## Al adatom (single) on Al(111), top layer Al_3Au in composition
transition-state theory on RPBE with r²SCAN+rVV10's prefactor results
remark: not checked against measurements; the added element's arrangement is assumed; the prefactor is assumed, and may be tenfold off
adatom-surface atom exchange rate per path at 25 °C: 2.9e+10 s⁻¹
adatom-surface atom exchange rate per path at 100 °C: 8.2e+10 s⁻¹

## single Co adatom on Ta(110) with Si in a quarter of its top layer
transition-state theory on r²SCAN+rVV10 results
remark: not checked against measurements; the adatom is metastable, as it's lower once it enters or rearranges the surface; a lower route may have been missed; probably depends on the cell's size; the added element's arrangement is assumed; the prefactor is assumed, and may be tenfold off
adatom-surface atom exchange rate per path at 25 °C: 0.48 s⁻¹
adatom-surface atom exchange rate per path at 100 °C: 210 s⁻¹
adatom-surface atom exchange rate per path at 250 °C: 220000 s⁻¹
adatom-surface atom exchange rate per path at 400 °C: 1.1e+07 s⁻¹

## single W adatom on the Rh(110) surface
transition-state theory on PBEsol results
remark: the same calculation in r2SCAN+rVV10 missed its lab check on barriers; the adatom is metastable, as it's lower once it enters or rearranges the surface
adatom-surface atom exchange rate per path at 25 °C: 43000 s⁻¹
adatom-surface atom exchange rate per path at 100 °C: 1.5e+06 s⁻¹
adatom-surface atom exchange rate per path at 250 °C: 8.4e+07 s⁻¹
adatom-surface atom exchange rate per path at 400 °C: 7.9e+08 s⁻¹

## single W adatom on Cu(100) with Ru in a quarter of its top layer
transition-state theory on r²SCAN+rVV10 results
remark: not checked against measurements; the adatom is metastable, as it's lower once it enters or rearranges the surface; the slab's magnetism may be an artefact; the added element's arrangement is assumed; the prefactor is assumed, and may be tenfold off
adatom-surface atom exchange rate per path at 25 °C: 9.2e+06 s⁻¹
adatom-surface atom exchange rate per path at 100 °C: 1.7e+08 s⁻¹
adatom-surface atom exchange rate per path at 250 °C: 5.2e+09 s⁻¹
adatom-surface atom exchange rate per path at 400 °C: 3.7e+10 s⁻¹

## single Hf adatom on the Mo(211) surface
transition-state theory on PBEsol with r²SCAN+rVV10's prefactor results
remark: the same calculation in r2SCAN+rVV10 missed its lab check on barriers; the prefactor is assumed, and may be tenfold off
adatom-surface atom exchange rate per path at 25 °C: 6e-14 s⁻¹
adatom-surface atom exchange rate per path at 100 °C: 7.9e-09 s⁻¹
adatom-surface atom exchange rate per path at 250 °C: 0.0054 s⁻¹
adatom-surface atom exchange rate per path at 400 °C: 9.3 s⁻¹

## single Ga adatom on the Au(111) surface
transition-state theory on RPBE with r²SCAN+rVV10's prefactor results
remark: the same calculation in r2SCAN+rVV10 missed its lab check on barriers; the prefactor is assumed, and may be tenfold off
adatom-surface atom exchange rate per path at 25 °C: 2.2e+08 s⁻¹
adatom-surface atom exchange rate per path at 100 °C: 1.3e+09 s⁻¹
adatom-surface atom exchange rate per path at 250 °C: 1e+10 s⁻¹
adatom-surface atom exchange rate per path at 400 °C: 3.2e+10 s⁻¹

## single W adatom on a 1-ML pseudomorphic Pt overlayer on Ir(111)
transition-state theory on RPBE results
remark: not checked against measurements; the added element's arrangement is assumed; the prefactor is assumed, and may be tenfold off
adatom-surface atom exchange rate per path at 25 °C: 1700 s⁻¹
adatom-surface atom exchange rate per path at 100 °C: 180000 s⁻¹
adatom-surface atom exchange rate per path at 250 °C: 3.8e+07 s⁻¹
adatom-surface atom exchange rate per path at 400 °C: 8.1e+08 s⁻¹